DFT results

PBEsol gives ordered Sc0.5In0.5N (space group P3m1) a lattice constant a of 3.531 Å, a lattice constant c of 5.444 Å, a density of 5.303 g/cm³, a mean distance to the nearest neighbour of 2.107 Å and a shortest distance between two atoms of 2.091 Å. PBE gives ordered LiMg0.5Zn0.5Ag2 (space group C2/m) a lattice constant a of 7.875 Å, a lattice constant b of 4.547 Å, a lattice constant c of 7.882 Å, a density of 6.678 g/cm³, a mean distance to the nearest neighbour of 2.732 Å and a mean distance from Zn to its 8 nearest neighbours of 2.751 Å. PBE+D3(BJ) predicts that Sb substituting for Bi (next to 6 Se) in laitakarite (Bi4Se3) (space group R-3m) (1 in 16) has a lattice constant a of 4.270 Å, a lattice constant c of 39.33 Å, a mean distance from the doped site to its 6 nearest neighbours of 2.933 Å and a change in volume per atom of -0.582 %. PBEsol predicts that a tin-for-manganese substitution in MnInO3 (space group P63/mmc) (25% Sn-doped) (remark: not the ground state) has a lattice constant a of 3.442 Å, a lattice constant c of 11.80 Å, a mean distance from the doped site to its 5 nearest neighbours of 2.045 Å and a change in volume per atom of 5.769 %. PBEsol predicts that GeSi5N8 (space group R-3m) has a lattice constant a of 5.542 Å and a lattice constant c of 13.64 Å. PBE predicts that WMoN (space group P2/m) has a lattice constant a of 5.026 Å, a lattice constant b of 2.893 Å, a lattice constant c of 5.291 Å, a density of 13.38 g/cm³, a mean distance to the nearest neighbour of 2.154 Å and a β of the conventional cell of 108.5 °. LDA gives MoSi2-type AlAu2 (space group I4/mmm) a lattice constant a of 3.306 Å, a lattice constant c of 8.743 Å, a density of 14.63 g/cm³, a mean distance to the nearest neighbour of 2.708 Å and a shortest distance between two atoms of 2.708 Å. PBE+D3(BJ) gives ordered Hf0.5Zr0.5Se1.5S1.5 (space group Pm) a lattice constant a of 5.243 Å, a lattice constant b of 3.647 Å and a lattice constant c of 9.089 Å. PBEsol predicts that a gallium-for-platinum substitution in PtRhW6 (space group P4/mmm) (1 out of 4) has a lattice constant a of 3.947 Å, a lattice constant c of 7.849 Å, a mean distance from the doped site to its 12 nearest neighbours of 2.790 Å and a change in volume per atom of -0.113 %. PBEsol predicts that Al5In2P6As (space group Cm) has a lattice constant a of 6.873 Å, a lattice constant b of 3.968 Å and a lattice constant c of 22.81 Å. PBEsol predicts that a bismuth-for-lead substitution (next to 4 Se and 2 Te) in ordered PbTe0.25Se0.75 (space group Pm-3m) (1 out of 16) has a lattice constant a of 6.194 Å, a mean distance from the doped site to its 6 nearest neighbours of 3.040 Å and a change in volume per atom of -0.265 %. PBEsol predicts that a zirconium-for-iron substitution in TaPb2FeO6 (space group Fm-3m) (1 out of 4) has a lattice constant a of 8.043 Å, a mean distance from the doped site to its 6 nearest neighbours of 2.049 Å and a change in volume per atom of 2.466 %. r2SCAN predicts that a phosphorus-for-selenium substitution (site 1 of 4) in Sn2Pb3SSe4 (space group R3m) (25% P-doped) has a lattice constant a of 4.189 Å, a lattice constant c of 52.83 Å, a mean distance from the doped site to its 6 nearest neighbours of 2.885 Å and a change in volume per atom of -4.931 %. r2SCAN predicts that Rb6IBr5 (space group C2/m) has a lattice constant a of 11.89 Å, a lattice constant b of 8.376 Å, a lattice constant c of 9.329 Å, a density of 3.919 g/cm³, a mean distance to the nearest neighbour of 3.573 Å and a mean distance from I to its 8 nearest neighbours of 3.666 Å. PBEsol predicts that CoMnVSc (space group P4mm) has a lattice constant a of 2.924 Å, a lattice constant c of 6.054 Å, a density of 6.729 g/cm³, a mean distance to the nearest neighbour of 2.494 Å and a shortest distance between two atoms of 2.408 Å. PBE predicts that a 2D sheet of In2BiSbTe6 has a lattice constant a of 4.350 Å, a lattice constant b of 7.470 Å, a mean distance to the nearest neighbour of 3.000 Å, a height between the outermost atoms of 7.308 Å and a mean distance from In to its 6 nearest neighbours of 3.051 Å.